InSb (indium antimonide) [F-43m, no. 216], in shear on (111) along [11-2], other stresses relaxed by r2SCAN meta-GGA => shortest In–Sb bond length at peak stress among bonds present in the unstrained crystal 2.83 Å, d_max(In–Sb) at peak stress over pairs that are neighbors at zero strain 2.90 Å